Calculated properties

We ran PBEsol+SOC on tetragonal Al3Cr (space group I4/mmm) and found that its N(E) within ~0.4 eV of EF is 0.465 states/eV per atom, its highest spin magnetic moment among all atomic sites is 1.759 μB and its largest orbital moment magnitude on any atom is 0.011 μB.
We ran DFT (r2SCAN) on tetragonal Al6NiPtRh4 (space group P4/mmm) and found that its N(E) within ~0.4 eV of EF is 0.342 states/eV per atom.
When triclinic CoFe10Ni (space group P-1) is calculated with DFT (PBEsol), the N(E) within ~0.4 eV of EF is 0.915 states/eV per atom, the electron spin polarization in an energy window around EF is -8.24 % and the highest spin magnetic moment among all atomic sites is 2.508 μB.
When Ca8CoNi3 (space group Pm) is calculated with DFT (PBEsol), the N(E) within ~0.4 eV of EF is 0.929 states/eV per atom, the highest spin magnetic moment among all atomic sites is 0.086 μB and the electron spin polarization in an energy window around EF is -12.73 %.
We ran DFT (r2SCAN) on monoclinic SeW2 (space group C2/m) and found that its N(E) within ~0.4 eV of EF is 0.528 states/eV per atom.
We ran DFT (PBEsol) on Ca3Sc2Cr2As2O5 (space group I4/mmm) and found that its N(E) within ~0.4 eV of EF is 0.260 states/eV per atom and its highest spin magnetic moment among all atomic sites is 2.315 μB.
When monoclinic CCuPS (space group Cm) is calculated with DFT-LDA, the N(E) within ~0.4 eV of EF is 0.148 states/eV per atom.
When SrCu2SiS4 (space group P-421m) is calculated with DFT (r2SCAN), the N(E) within ~0.4 eV of EF is 0.517 states/eV per atom and the energy relative to the ordered I-42m structure is 354.0 meV atom⁻¹.
We ran v2-sregTM on orthorhombic Al10CuIr (space group Pmmm) and found that its N(E) within ~0.4 eV of EF is 0.333 states/eV per atom.
We ran DFT (PBEsol) on Ta8Ru3Zn (space group P4/mmm) (at 8 GPa) and found that its N(E) within ~0.4 eV of EF is 0.705 states/eV per atom.
We ran DFT (PBEsol) on orthorhombic CoFeMnPt (space group Imm2) (uniaxial strain ∥ [100]: -2.4%) and found that its N(E) within ~0.4 eV of EF is 1.310 states/eV per atom, its highest spin magnetic moment among all atomic sites is 2.497 μB, its total energy per atom referenced to zero strain is 4.081 meV atom⁻¹ and its uniaxial tensile stress (negative in compression) is -4.506 GPa.
When hexagonal MoV2 (space group P6_3/mmc) is calculated with DFT (PBEsol) (remark: doubtful: the average over energy may be far from the value at the Fermi level itself, and can even change the other way), the N(E) within ~0.4 eV of EF is 1.010 states/eV per atom.
We ran DFT (r2SCAN) on orthorhombic Bi2FeO6 (space group Pnnm) (under 5 GPa) and found that its N(E) within ~0.4 eV of EF is 0.278 states/eV per atom, its electron spin polarization in an energy window around EF is -9.86 % and its highest spin magnetic moment among all atomic sites is 1.988 μB.
We ran HISS on orthorhombic Fe2Mg4NiRhSb4 (space group I222) and found that its N(E) within ~0.4 eV of EF is 0.199 states/eV per atom, its electron spin polarization in an energy window around EF is 14.33 % and its highest spin magnetic moment among all atomic sites is 3.197 μB.
When Ta8SeS3 (space group I4mm) (at 6 GPa) is calculated with rev-vdW-DF2, the N(E) within ~0.4 eV of EF is 0.510 states/eV per atom.
When Mn6Fe3Co2Ni (space group Cm) is calculated with hybrid DFT (HSE06), the N(E) within ~0.4 eV of EF is 0.750 states/eV per atom.